Computed values

[CCSD(T)//ωB97X-D3(BJ)] the gas-phase dissociative ionization e⁻ + MgCp(SMe) → MgCp + SMe⁺ (rearranged) + 2 e⁻ (remark: not checked against measurements): thermochemical threshold energy at 0 K = 11.16 eV